{"formula": "Pm-3m HfRu(110) on P-6m2 GaSe(0001)", "xc": "r²SCAN+rVV10 with HSE06 band edges", "remark": "this method failed a lab check: a barrier's change between two metals on one substrate", "n-type barrier height [eV]": 0.484, "p-type barrier height [eV]": 1.30}
{"formula": "Ni3Ge on Ge(110)", "xc": "r²SCAN with HSE06 band edges", "n-type barrier height [eV]": 0.613, "p-type barrier height [eV]": 0.0392}